Relaxed structures from a DFT study of interstitial O near the interface of amorphous Al2O3 on amorphous InGaZnO4

They can include metastable forms and reference structures, such as a clean host or a free molecule. Learned potentials proposed many of the starting structures, and made any amorphous part.

A periodic cell (Al52Ga20In20O159Zn20), relaxed in r2SCAN:
271
Lattice="11 0 0 0 11 0 0 0 25.6374" pbc="T T T"
O 7.679 9.553 0.007
O 0.24 9.921 0.211
Ga 8.372 3.687 0.295
In 2.618 3.985 0.501
Zn 6.92 0.178 0.688
Zn 3.554 0.542 0.676
O 6.555 7.02 0.904
O 5.531 8.126 0.951
In 9.371 9.044 1.026
Ga 5.776 5.187 1.148
O 8.979 5.271 1.117
In 10.933 6.123 1.142
In 3.46 7.537 1.137
O 1.331 7.735 1.143
O 5.836 3.196 1.201
O 3.948 5.473 1.19
O 3.078 2.219 1.645
O 9.144 2.616 1.62
O 3.284 9.835 1.625
O 0.419 0.923 1.745
Zn 0.051 2.869 1.657
Zn 1.406 9.727 1.835
O 0.983 4.478 2.158
O 5.8 0.257 2.342
O 8.754 10.555 2.448
O 9.625 7.514 2.525
Ga 5.786 2.08 2.601
O 6.36 5.437 2.97
Zn 8.428 5.807 2.967
Ga 10.318 0.286 3.072
O 4.202 7.621 3.159
Ga 2.813 1.997 3.442
Zn 8.84 2.857 3.507
O 0.357 9.716 3.506
In 4.236 9.826 3.497
O 1.024 6.684 3.73
O 7.159 2.046 3.829
O 4.572 2.634 3.915
Ga 1.304 4.84 3.984
Ga 10.712 7.962 3.964
Zn 4.956 4.64 4.076
In 7.347 10.875 4.127
O 2.881 0.334 4.163
O 1.558 2.966 4.329
O 9.339 4.528 4.267
In 5.989 7.272 4.293
Zn 2.818 7.082 4.38
O 5.998 9.336 4.444
O 10.068 1.428 4.49
O 3.164 5.134 4.604
O 7.89 6.855 5.009
Zn 1.563 10.178 5.039
O 2.918 8.824 5.175
Ga 5.667 2.365 5.542
O 8.726 10.033 5.491
O 6.147 4.162 5.6
Zn 0.088 2.921 5.666
O 10.621 8.099 5.769
O 6.526 0.826 5.933
O 0.817 4.878 5.916
In 8.259 4.949 5.978
O 5.014 6.784 6.137
In 2.749 4.032 6.433
In 9.733 0.518 6.493
O 4.092 2.304 6.613
In 8.632 8.205 6.591
Zn 0.257 6.517 6.741
O 0.793 10.729 6.741
O 9.68 2.609 7.025
In 3.867 8.277 6.964
Zn 2.703 0.896 7.122
O 1.455 2.496 7.184
O 4.118 10.375 7.341
Zn 5.63 5.362 7.391
O 9.379 6.28 7.393
O 1.713 7.656 7.623
In 6.325 10.794 7.687
O 7.417 4.421 7.824
O 7.002 8.78 7.799
Ga 0.783 9.271 7.904
O 3.972 4.489 8.062
O 8.402 0.394 8.156
In 8.063 2.54 8.529
O 6.049 1.86 8.642
Ga 4.38 2.688 8.573
O 10.087 9.03 8.633
In 0.221 3.031 8.811
Zn 8.528 5.505 9.043
O 3.299 1.148 9.134
O 4.172 8.301 9.073
O 5.906 6.094 9.271
Ga 3.846 10.194 9.254
O 1.921 9.742 9.356
O 10.917 1.099 9.544
Zn 2.224 7.575 9.586
O 9.427 3.797 9.657
In 6.291 8.124 9.667
O 5.678 10.372 9.828
O 1.679 3.881 10.009
In 9.328 10.915 10.009
Zn 1.614 0.499 10.119
O 8.298 7.058 10.236
Ga 9.967 7.892 10.15
Ga 4.67 5.264 10.332
O 4.528 3.395 10.395
O 0.462 6.903 10.383
Zn 6.088 1.258 10.555
O 8.041 1.507 10.59
O 3.181 6.386 10.767
Ga 2.867 2.991 11.197
O 9.74 9.359 11.316
In 1.193 5.311 11.601
O 2.167 1.384 11.694
In 9.181 2.839 11.733
O 3.398 9.356 11.795
O 5.425 5.911 12.009
Zn 7.519 6.273 11.976
Ga 4.224 7.493 11.961
O 5.904 8.463 11.964
O 5.21 1.209 12.239
O 10.951 3.665 12.268
O 8.117 4.532 12.397
Zn 5.02 10.31 12.377
O 2.83 4.219 12.54
O 10.108 1.045 12.749
Ga 0.926 1.263 13.029
Ga 9.803 8.945 13.122
O 8.316 7.74 13.229
Ga 2.302 9.122 13.297
Zn 4.352 4.88 13.426
O 0.557 8.284 13.404
O 3.262 7.363 13.496
O 0.589 5.617 13.64
Ga 5.936 2.03 13.675
O 7.791 2.18 13.754
Ga 6.705 8.434 13.769
O 1.546 10.752 13.886
O 5.874 3.833 14.019
Al 0.067 3.997 14.058
Al 7.753 4.058 14.057
O 6.272 10.191 14.056
O 0.982 2.503 14.335
Al 0.666 6.995 14.639
O 9.505 9.933 14.624
In 9.322 1.067 14.78
O 9.441 3.806 14.843
O 7.477 5.583 15.036
O 3.152 9.253 15.082
O 5.75 7.613 15.222
O 4.139 5.708 15.331
Al 3.665 7.524 15.311
O 5.327 1.45 15.366
O 10.235 7.248 15.619
Al 1.977 10.454 15.617
O 1.995 6.795 15.737
Al 6.202 10.935 15.658
O 3.087 3.414 15.815
Al 5.838 5.7 15.823
Al 8.67 6.497 16.029
Al 1.424 2.532 16.073
O 0.681 4.278 16.07
Al 2.466 5.064 16.071
Al 9.857 8.982 16.105
O 7.838 0.329 16.216
O 2.266 1.009 16.296
O 0.514 9.671 16.349
Al 4.614 2.773 16.391
O 8.202 8.241 16.357
O 10.547 1.883 16.477
Al 9.832 3.587 16.664
O 5.758 4.111 16.771
O 5.557 9.761 16.792
Al 6.53 8.222 16.928
O 8.086 2.831 17.245
O 8.945 5.163 17.194
O 3.979 7.679 17.289
O 6.65 6.394 17.375
Al 7.289 4.349 17.625
O 2.765 10.183 17.698
Al 7.914 1.172 17.767
O 2.54 5.225 17.844
Al 4.219 9.323 17.846
O 4.311 1.952 17.912
O 1.561 2.595 18.048
Al 2.656 1.069 18.126
Al 1.023 9.598 18.055
Al 2.752 6.888 18.326
O 10.34 3.529 18.494
O 10.193 9.105 18.493
O 6.5 0.564 18.645
Al 10.905 1.802 18.623
Al 1.183 4.316 18.639
O 1.394 7.967 18.559
O 9.342 0.827 18.74
O 6.759 8.516 18.708
O 0.894 0.212 18.814
O 0.146 5.759 18.9
Al 7.223 6.805 19.148
Al 9.478 5.061 19.208
O 7.48 4.767 19.34
O 8.964 6.853 19.326
Al 10.716 7.454 19.263
Al 5.13 1.55 19.455
O 4.569 9.375 19.635
Al 9.504 10.309 19.625
Al 6.407 9.989 19.787
O 3.346 0.927 19.879
O 3.479 6.755 19.939
O 1.931 4.25 20.341
O 0.478 1.927 20.428
O 5.971 6.423 20.367
O 5.963 2.857 20.454
O 8.023 10.202 20.494
Al 1.015 0.207 20.695
Al 4.859 7.799 20.735
Al 6.178 4.668 20.806
O 5.588 0.395 20.872
O 9.778 4.72 20.938
O 2.125 9.762 20.865
Al 3.79 10.531 20.933
O 0.128 7.494 20.991
O 10.491 10.365 21.039
Al 2.97 5.504 21.073
O 6.222 8.826 21.43
Al 1.326 3.005 21.466
O 4.41 4.665 21.736
Al 6.619 1.706 21.785
Al 0.072 5.787 21.796
Al 1.687 8.174 21.779
O 3.652 8.155 22.05
Al 7.618 9.644 22.127
O 8.268 2.394 22.22
O 1.825 6.284 22.158
O 7.181 4.887 22.337
Al 8.885 4.226 22.402
O 1.025 0.483 22.508
O 2.716 2.468 22.499
O 0.463 3.977 22.625
O 3.887 10.962 22.741
Al 10.629 10.256 22.836
Al 4.161 3.374 22.931
O 9.104 9.102 22.937
O 7.069 0.179 22.981
O 5.613 2.369 23.124
O 9.813 5.941 23.076
Al 2.482 0.861 23.305
O 0.775 8.868 23.262
Al 9.323 7.488 23.708
Al 4.166 8.003 23.706
Al 5.396 10.931 23.7
Al 8.667 1.677 23.821
Al 6.619 5.775 23.782
O 5.136 6.608 24.04
O 10.013 0.546 24.133
O 7.629 7.208 24.081
O 5.431 9.222 24.128
O 9.337 3.539 24.189
Al 0.126 3.918 24.32
O 4.092 3.485 24.693
O 2.817 8.136 24.798
O 2.147 0.531 24.962
Al 5.749 2.654 25.035
Al 1.025 8.424 25.01
O 6.735 4.556 25.111
Al 6.582 8.257 25.109
O 5.209 0.833 25.236
O 7.525 1.957 25.178
O 1.024 5.14 25.205
O 10.276 7.648 25.204
O 0.586 2.567 25.349
Al 0.428 0.743 25.479

A periodic cell (Al52Ga20In20O159Zn20), relaxed in HSE06:
271
Lattice="11 0 0 0 11 0 0 0 25.6374" pbc="T T T"
O 0.267 9.916 0.199
Ga 8.321 3.736 0.288
In 2.535 3.893 0.468
O 5.669 7.099 0.647
Zn 6.998 0.288 0.673
Zn 3.558 0.531 0.66
In 9.402 9.078 1.021
Ga 5.624 5.1 1.106
O 8.988 5.294 1.087
In 10.933 6.123 1.136
In 3.449 7.464 1.095
O 1.336 7.723 1.123
O 5.771 3.141 1.16
O 3.794 5.364 1.232
O 6.595 7.913 1.459
O 3.039 2.181 1.646
O 9.055 2.645 1.606
Zn 10.961 2.871 1.634
O 3.315 9.802 1.573
O 0.36 0.938 1.714
Zn 1.436 9.699 1.808
O 0.902 4.458 2.176
O 5.817 0.253 2.3
O 9.67 7.532 2.485
O 8.768 10.543 2.471
Ga 5.764 2.063 2.585
O 6.322 5.455 2.842
Zn 8.425 5.817 2.918
O 4.222 7.661 3.042
Ga 10.333 0.275 3.078
Ga 2.812 1.999 3.442
In 4.237 9.85 3.447
Zn 8.818 2.842 3.515
O 0.393 9.721 3.481
O 1.071 6.694 3.708
O 7.134 2.029 3.81
O 4.571 2.633 3.897
Ga 10.754 7.959 3.919
Zn 4.973 4.653 4.048
Ga 1.32 4.847 3.968
O 2.881 0.323 4.125
In 6.029 7.331 4.113
In 7.342 10.881 4.119
O 9.288 4.529 4.245
Zn 2.882 7.075 4.324
O 1.594 2.979 4.356
O 5.974 9.37 4.422
O 10.081 1.432 4.479
O 3.18 5.138 4.582
O 7.879 6.871 4.902
Zn 1.589 10.154 5.037
O 2.96 8.813 5.124
Ga 5.677 2.372 5.519
O 6.16 4.168 5.546
O 8.716 10.057 5.484
Zn 0.102 2.942 5.68
O 10.594 8.102 5.709
O 6.559 0.853 5.936
O 0.827 4.897 5.891
In 8.22 4.993 5.927
O 5.072 6.818 6.023
In 2.756 4.03 6.401
In 9.75 0.512 6.481
In 8.604 8.202 6.496
O 4.116 2.315 6.597
Zn 0.254 6.548 6.704
O 0.806 10.723 6.727
In 3.946 8.3 6.888
O 9.721 2.569 7.04
Zn 2.727 0.928 7.123
O 1.476 2.524 7.197
Zn 5.622 5.396 7.348
O 9.346 6.315 7.326
O 4.157 10.392 7.285
O 1.713 7.685 7.597
In 6.375 10.807 7.67
O 7.431 4.423 7.771
O 7.033 8.789 7.767
Ga 0.823 9.301 7.93
O 3.987 4.496 8.001
O 8.435 0.403 8.153
In 8.087 2.552 8.508
Ga 4.414 2.712 8.561
O 6.083 1.882 8.655
O 10.144 9.072 8.681
In 0.237 3.011 8.827
Zn 8.539 5.517 8.992
O 4.208 8.309 8.986
O 3.341 1.156 9.114
O 5.92 6.105 9.249
Ga 3.889 10.203 9.175
O 1.99 9.763 9.349
Zn 2.261 7.561 9.538
O 10.978 1.094 9.581
O 9.433 3.796 9.629
In 6.305 8.128 9.627
O 5.707 10.361 9.773
O 1.661 3.905 10.017
In 9.381 10.913 9.986
Zn 1.686 0.503 10.155
O 8.325 7.058 10.219
Ga 9.989 7.907 10.164
O 4.512 3.438 10.368
Ga 4.704 5.296 10.352
O 0.486 6.918 10.396
Zn 6.149 1.218 10.551
O 8.099 1.492 10.587
O 3.229 6.435 10.754
Ga 2.864 3.035 11.19
O 9.739 9.369 11.33
In 1.185 5.329 11.612
O 2.186 1.428 11.724
In 9.19 2.839 11.742
O 3.39 9.364 11.859
O 5.449 5.931 12.014
Zn 7.546 6.271 11.973
Ga 4.229 7.52 11.981
O 5.899 8.483 11.96
O 5.272 1.208 12.238
O 10.938 3.698 12.263
O 8.119 4.518 12.406
Zn 4.997 10.326 12.428
O 2.843 4.277 12.513
O 10.137 1.094 12.808
Ga 0.959 1.278 13.075
Ga 9.795 8.934 13.128
O 8.301 7.748 13.225
Ga 2.293 9.111 13.344
Zn 4.361 4.906 13.437
O 0.55 8.279 13.44
O 3.281 7.354 13.521
Ga 5.946 2.036 13.695
O 0.597 5.615 13.659
O 7.796 2.186 13.789
Ga 6.69 8.432 13.771
O 1.55 10.755 13.925
O 5.877 3.838 14.024
Al 0.056 4 14.048
Al 7.759 4.059 14.069
O 6.252 10.181 14.086
O 1.024 2.554 14.346
O 9.492 9.932 14.619
Al 0.657 6.982 14.668
In 9.313 1.064 14.8
O 9.451 3.829 14.855
O 7.476 5.577 15.054
O 3.122 9.231 15.117
O 5.752 7.606 15.234
Al 3.659 7.508 15.335
O 5.325 1.45 15.379
O 4.141 5.699 15.359
O 10.213 7.237 15.625
Al 1.962 10.442 15.664
Al 6.193 10.931 15.682
Al 5.84 5.687 15.839
O 1.99 6.776 15.756
O 3.085 3.41 15.856
Al 1.414 2.534 16.097
O 0.682 4.274 16.144
Al 2.466 5.055 16.106
Al 8.649 6.49 16.066
Al 9.843 8.971 16.082
O 7.83 0.323 16.229
O 2.248 1.005 16.321
Al 4.609 2.763 16.42
O 8.199 8.242 16.381
O 0.482 9.665 16.379
O 10.536 1.882 16.457
Al 9.838 3.583 16.674
O 5.76 4.099 16.787
O 5.545 9.753 16.809
Al 6.52 8.215 16.942
O 8.937 5.148 17.214
O 8.088 2.817 17.257
O 3.973 7.67 17.304
O 6.658 6.389 17.378
Al 7.291 4.327 17.638
O 2.743 10.168 17.703
Al 7.913 1.161 17.781
O 4.304 1.933 17.933
O 2.539 5.223 17.876
Al 4.203 9.314 17.858
Al 2.642 1.059 18.15
O 1.545 2.58 18.075
Al 0.997 9.586 18.087
Al 2.743 6.888 18.344
O 10.328 3.516 18.511
Al 1.154 4.315 18.625
O 1.381 7.954 18.571
O 10.196 9.097 18.554
O 6.499 0.549 18.654
Al 10.9 1.797 18.662
O 6.738 8.496 18.725
O 0.882 0.205 18.838
O 9.34 0.817 18.754
O 0.121 5.755 18.898
Al 9.463 5.056 19.218
Al 7.209 6.785 19.159
O 7.463 4.757 19.348
O 8.947 6.841 19.338
Al 10.701 7.444 19.282
Al 5.126 1.527 19.472
O 4.562 9.357 19.645
Al 9.497 10.307 19.652
Al 6.391 9.979 19.791
O 3.341 0.898 19.893
O 3.465 6.762 19.958
O 1.883 4.254 20.34
O 5.959 6.407 20.375
O 0.464 1.913 20.457
O 5.978 2.824 20.463
O 8.006 10.176 20.5
Al 1.002 0.196 20.719
Al 6.152 4.646 20.818
Al 4.853 7.781 20.757
O 5.573 0.37 20.874
O 9.764 4.716 20.949
O 2.101 9.75 20.863
Al 3.778 10.492 20.947
O 0.118 7.482 21.006
Al 2.948 5.489 21.057
O 10.465 10.375 21.076
Al 1.313 3.009 21.47
O 6.202 8.806 21.479
O 4.375 4.6 21.652
Al 6.589 1.676 21.815
Al 0.055 5.788 21.808
Al 1.685 8.165 21.782
O 3.643 8.206 22.055
Al 7.609 9.632 22.13
O 8.25 2.367 22.238
O 1.822 6.281 22.157
O 7.175 4.89 22.349
Al 8.857 4.223 22.397
O 1.029 0.456 22.528
O 2.704 2.455 22.492
O 0.451 3.985 22.63
O 3.895 10.918 22.766
Al 4.142 3.383 22.917
Al 10.625 10.238 22.858
O 6.996 0.121 22.99
O 9.077 9.063 22.951
O 5.609 2.416 23.12
O 9.772 5.943 23.084
Al 2.493 0.85 23.299
O 0.78 8.857 23.268
O 5.01 6.407 23.738
Al 4.177 7.9 23.69
Al 5.377 10.797 23.747
Al 8.693 1.717 23.84
Al 6.584 5.78 23.788
Al 9.271 7.469 23.757
O 10.013 0.554 24.141
O 9.316 3.545 24.191
Al 0.096 3.932 24.314
O 7.587 7.188 24.272
O 5.394 9.11 24.333
O 4.048 3.451 24.683
O 2.826 8.046 24.789
O 2.147 0.554 24.957
Al 5.7 2.603 24.996
Al 1.028 8.398 25.001
O 6.693 4.593 25.15
O 5.202 0.799 25.209
O 7.504 1.977 25.155
O 0.991 5.132 25.21
O 10.271 7.658 25.207
O 0.577 2.58 25.341
Al 6.69 8.349 25.309
Al 0.431 0.745 25.469
O 7.786 9.706 25.564

A periodic cell (Al52Ga20In20O159Zn20), relaxed in HSE06:
271
Lattice="11 0 0 0 11 0 0 0 25.6374" pbc="T T T"
O 7.71 9.457 0.058
O 0.289 9.893 0.205
Ga 8.319 3.765 0.277
Zn 7.144 0.28 0.39
In 2.61 3.951 0.501
Zn 3.592 0.5 0.715
O 5.738 7.232 0.657
In 9.442 9.028 1.038
O 5.854 3.231 1.126
Ga 5.71 5.343 1.052
O 8.991 5.319 1.066
In 10.964 6.107 1.136
In 3.599 7.542 1.079
O 1.386 7.672 1.098
O 3.86 5.417 1.263
O 9.077 2.668 1.578
Zn 10.989 2.87 1.606
O 3.299 9.724 1.629
O 0.409 0.944 1.726
O 3.059 2.221 1.668
Zn 1.429 9.582 1.818
O 6.35 10.78 2.1
O 0.919 4.456 2.177
O 5.113 0.47 2.378
O 9.648 7.486 2.519
O 8.895 10.459 2.502
Ga 5.697 2.23 2.572
O 6.377 5.559 2.856
Zn 8.431 5.769 2.921
Ga 10.405 0.264 3.088
O 4.281 7.662 3.126
Ga 2.8 2.009 3.461
Zn 8.786 2.802 3.486
O 0.419 9.679 3.5
In 4.115 9.82 3.591
O 7.096 1.942 3.695
O 1.044 6.69 3.709
O 4.54 2.731 3.934
Zn 4.987 4.733 4.027
Ga 1.321 4.852 3.971
Ga 10.72 7.944 3.954
In 7.397 10.838 4.108
O 2.804 0.361 4.227
O 9.247 4.49 4.251
Zn 2.853 7.079 4.296
In 6.019 7.371 4.31
O 1.58 2.996 4.367
O 10.066 1.423 4.477
O 5.926 9.43 4.508
O 3.179 5.16 4.592
O 7.881 6.903 5.024
Zn 1.514 10.144 5.087
O 2.894 8.797 5.17
Ga 5.667 2.392 5.523
O 6.184 4.18 5.518
O 8.716 10.039 5.525
Zn 0.084 2.951 5.677
O 10.614 8.102 5.748
O 6.624 0.914 5.941
O 0.823 4.902 5.897
In 8.227 4.992 5.956
O 5.034 6.822 6.126
In 2.754 4.026 6.39
In 9.719 0.534 6.492
O 4.116 2.309 6.601
In 8.647 8.212 6.604
Zn 0.269 6.538 6.736
O 0.765 10.735 6.768
O 9.698 2.593 7.038
In 3.857 8.28 6.954
Zn 2.718 0.929 7.1
O 1.465 2.524 7.192
O 4.142 10.383 7.291
Zn 5.619 5.396 7.403
O 9.378 6.291 7.372
O 1.709 7.693 7.635
In 6.359 10.815 7.647
O 7.41 4.436 7.796
O 7.034 8.806 7.81
O 3.973 4.488 8.001
Ga 0.793 9.304 7.953
O 8.419 0.412 8.17
In 8.066 2.555 8.516
Ga 4.397 2.713 8.565
O 6.065 1.885 8.656
O 10.105 9.043 8.667
In 0.229 3.015 8.823
Zn 8.544 5.507 9.021
O 4.182 8.33 9.04
O 3.319 1.16 9.11
Ga 3.877 10.227 9.189
O 5.895 6.119 9.286
O 1.963 9.769 9.365
O 10.951 1.099 9.58
O 9.426 3.788 9.636
Zn 2.24 7.602 9.6
In 6.282 8.146 9.654
O 5.692 10.381 9.778
O 1.652 3.901 10.021
In 9.352 10.926 10.005
Zn 1.659 0.516 10.15
O 8.311 7.052 10.233
Ga 9.968 7.902 10.174
O 4.501 3.438 10.375
Ga 4.687 5.295 10.382
O 0.472 6.929 10.416
Zn 6.129 1.228 10.553
O 8.077 1.504 10.6
O 3.208 6.431 10.779
Ga 2.853 3.03 11.195
O 9.733 9.374 11.327
In 1.185 5.331 11.616
O 2.178 1.421 11.723
In 9.187 2.842 11.744
O 3.381 9.363 11.864
O 5.436 5.934 12.038
Zn 7.533 6.27 11.981
Ga 4.221 7.521 11.994
O 5.891 8.486 11.959
O 5.254 1.215 12.243
O 10.935 3.703 12.264
O 8.111 4.518 12.403
Zn 4.987 10.332 12.428
O 2.837 4.269 12.519
O 10.133 1.092 12.801
Ga 0.953 1.273 13.075
Ga 9.793 8.937 13.127
O 8.298 7.754 13.222
Ga 2.286 9.114 13.35
Zn 4.351 4.897 13.449
O 0.545 8.28 13.44
O 3.266 7.358 13.528
Ga 5.943 2.038 13.695
O 0.599 5.617 13.662
O 7.793 2.186 13.784
Ga 6.689 8.438 13.77
O 1.543 10.755 13.93
O 5.876 3.839 14.028
Al 0.059 4.001 14.048
Al 7.758 4.058 14.067
O 6.251 10.187 14.079
O 1.024 2.552 14.341
O 9.493 9.937 14.615
Al 0.656 6.985 14.669
In 9.312 1.067 14.796
O 9.451 3.822 14.848
O 7.479 5.579 15.045
O 3.122 9.236 15.119
O 5.752 7.608 15.225
Al 3.656 7.512 15.337
O 5.326 1.452 15.378
O 4.14 5.703 15.357
O 10.211 7.241 15.625
Al 1.962 10.445 15.67
Al 6.194 10.934 15.678
O 3.089 3.412 15.846
Al 5.841 5.689 15.83
O 1.988 6.779 15.761
Al 1.418 2.534 16.091
O 0.684 4.274 16.134
Al 2.467 5.056 16.099
Al 8.645 6.496 16.064
Al 9.843 8.977 16.078
O 7.832 0.321 16.224
O 2.256 1.01 16.317
Al 4.611 2.765 16.417
O 8.197 8.25 16.371
O 0.481 9.67 16.381
O 10.541 1.879 16.452
Al 9.841 3.579 16.665
O 5.762 4.102 16.781
O 5.544 9.754 16.798
Al 6.519 8.219 16.933
O 8.091 2.812 17.243
O 8.941 5.145 17.2
O 3.976 7.673 17.295
O 6.668 6.391 17.362
Al 7.298 4.323 17.621
O 2.74 10.172 17.696
Al 7.914 1.159 17.776
Al 4.202 9.319 17.847
O 4.309 1.937 17.93
O 2.545 5.221 17.867
Al 2.646 1.063 18.148
O 1.548 2.583 18.07
Al 0.997 9.592 18.089
Al 2.744 6.888 18.33
O 10.331 3.516 18.499
O 6.5 0.541 18.645
Al 1.157 4.318 18.612
O 1.387 7.958 18.563
O 10.199 9.101 18.555
Al 10.902 1.799 18.654
O 6.74 8.495 18.713
O 0.881 0.212 18.838
O 9.341 0.821 18.752
O 0.125 5.76 18.866
Al 7.214 6.787 19.144
Al 9.471 5.059 19.196
O 7.475 4.751 19.328
O 8.952 6.841 19.323
Al 10.705 7.445 19.266
Al 5.132 1.516 19.468
O 4.561 9.359 19.629
Al 9.499 10.312 19.651
Al 6.393 9.973 19.787
O 3.349 0.897 19.886
O 3.475 6.756 19.939
O 1.882 4.263 20.328
O 5.961 6.394 20.349
O 5.998 2.81 20.444
O 0.465 1.919 20.456
O 8.008 10.179 20.495
Al 0.991 0.206 20.725
Al 4.86 7.776 20.731
Al 6.164 4.629 20.778
O 2.082 9.763 20.846
O 5.58 0.363 20.872
O 9.796 4.717 20.921
Al 3.767 10.482 20.938
Al 2.962 5.487 21.041
O 0.128 7.48 20.988
O 10.459 10.383 21.082
O 6.214 8.793 21.443
Al 1.321 3.016 21.459
O 4.383 4.58 21.624
Al 6.613 1.672 21.806
Al 0.079 5.789 21.79
Al 1.681 8.175 21.76
O 3.633 8.245 22.003
O 1.843 6.289 22.142
Al 7.607 9.624 22.121
O 8.284 2.362 22.214
O 7.198 4.861 22.288
Al 8.893 4.236 22.369
O 1.02 0.459 22.544
O 2.699 2.459 22.493
O 0.464 3.991 22.62
O 3.874 10.941 22.744
Al 4.149 3.376 22.9
Al 10.623 10.233 22.865
O 6.994 0.107 22.987
O 9.078 9.074 22.958
O 5.62 2.415 23.105
O 9.791 5.947 23.052
Al 2.484 0.859 23.315
O 0.78 8.846 23.26
O 5.039 6.443 23.614
Al 4.16 7.912 23.63
Al 6.59 5.762 23.693
Al 9.291 7.466 23.737
Al 5.356 10.831 23.71
Al 8.771 1.769 23.814
O 10.008 0.533 24.162
O 9.347 3.562 24.171
O 7.594 7.158 24.155
O 5.378 9.131 24.233
Al 0.138 3.912 24.311
O 4.065 3.473 24.667
O 2.849 8.052 24.764
O 2.189 0.536 24.982
Al 5.713 2.642 24.987
Al 1.06 8.371 24.991
O 7.54 1.992 25.097
O 6.717 4.633 25.093
O 5.233 0.814 25.196
O 1.029 5.104 25.214
O 10.291 7.635 25.198
Al 6.592 8.23 25.165
O 0.575 2.544 25.318
Al 0.469 0.723 25.493
